We ran GGA-PBE on a neutral Hf interstitial in HfZrGe2O8 (space group I-4) (24-atom cell) and found that its largest host-atom relaxation distance is 0.973 Å.

We ran GGA-PBE on a neutral N interstitial in orthorhombic GeSi2N4 (space group Imma) (supercell size: 28 atoms) and found that its largest host-atom relaxation distance is 0.502 Å.

When a neutral vacancy on the Si sublattice (site 1 of 4) in trigonal GeSi4C4Sn (space group P3m1) (supercell size: 30 atoms) is calculated with GGA-PBE, the largest host-atom relaxation distance is 0.363 Å.

We ran GGA-PBE on a neutral Li interstitial in AgI (space group I-4m2) (under +3% of biaxial strain in the (001) plane, 32-atom cell) and found that its largest host-atom relaxation distance is 2.761 Å.